First-principles data

Calculations on Pd (space group Fd-3m) with MEAM (force field) yield a speed of sound (longitudinal, polycrystalline) of 4.981 km/s, a transverse sound velocity vt of the polycrystalline aggregate of 2.776 km/s and a θD from elastic constants of 364.6 K. When Pd (Fm-3m) is measured, the Debye temperature is 274 K (low-temperature value). When Pd (fcc, Fm-3m) is measured, the longitudinal speed of sound is 4540 m/s, or 4.54 km/s (293 K) and the transverse speed of sound is 1900 m/s.
With rigid-ion Morse (force field), we obtain for cubic SrBaZr2O6 (space group #225) a speed of sound (longitudinal, polycrystalline) of 7.448 km/s, a transverse sound velocity vt of the polycrystalline aggregate of 4.234 km/s and a θD from elastic constants of 573.6 K.
Calculations on cubic titanium mononitride (space group #225) (keeping the VN lattice) with MACE-MPA-0 (machine-learned potential) yield a speed of sound (longitudinal, polycrystalline) of 11.84 km/s, a transverse sound velocity vt of the polycrystalline aggregate of 6.530 km/s and a θD from elastic constants of 1065 K. When unstrained TiN (B1, Fm-3m) is measured, the Debye temperature is 636 K (calorimetric, computed per mole of metal atoms, not per mole of all atoms, low-temperature specific heat). When unstrained TiN (Fm-3m) is measured, the longitudinal speed of sound is 9.4 km/s (Brillouin scattering) and the transverse speed of sound is 5.72 km/s (Brillouin scattering).
Calculations on half-Heusler CoMnSb with CHGNet 0.3.0 (machine-learned potential) yield a speed of sound (longitudinal, polycrystalline) of 3.926 km/s, a transverse sound velocity vt of the polycrystalline aggregate of 1.258 km/s and a θD from elastic constants of 166.8 K.
Calculations on rock-salt scandium mononitride with RPBE+SOC yield a speed of sound (longitudinal, polycrystalline) of 9.607 km/s, a transverse sound velocity vt of the polycrystalline aggregate of 5.955 km/s and a θD from elastic constants of 860.2 K. Experimentally, it has a Debye temperature of 721 K.
Calculations on cubic Li3BIn (space group #221) with MACE-MPA-0 (machine-learned potential) yield a speed of sound (longitudinal, polycrystalline) of 4.114 km/s, a transverse sound velocity vt of the polycrystalline aggregate of 2.342 km/s and a θD from elastic constants of 305.5 K.
Calculations on cubic ordered BeSe0.25S0.75 (space group #215) with PET-OMat-S (machine-learned potential) yield a speed of sound (longitudinal, polycrystalline) of 7.690 km/s, a transverse sound velocity vt of the polycrystalline aggregate of 4.637 km/s and a θD from elastic constants of 616.4 K.
Calculations on CsCl-type BeCo with MACE-MPA-0 (machine-learned potential) yield a speed of sound (longitudinal, polycrystalline) of 6.838 km/s, a transverse sound velocity vt of the polycrystalline aggregate of 3.941 km/s and a θD from elastic constants of 634.6 K.